Simulation summary

| crystal | symmetry | system | functional | surface energy σ [J m-2] |
|---|---|---|---|---|
| TaW2 | C2/m | (001) surface, 12.1 Å film | r²SCAN | 3.6 |